Simulation summary

amorphous InGaZnO$_{4}$ with a low mass density of 5.24 g cm⁻³, O atom (bonded to 1 Ga and 3 Zn; 3.89 Å from the defect) at interstitial H (charge +1; as a hydroxyl; nearest metals Ga at 2.3 Å, Zn at 2.6 Å, Zn at 2.8 Å, Ga at 3.3 Å and In at 3.5 Å) by HSE06 on r2SCAN geometries (remark: such values missed their lab check; a learned potential made the glass) → ¹⁷O C_Q -2.22 MHz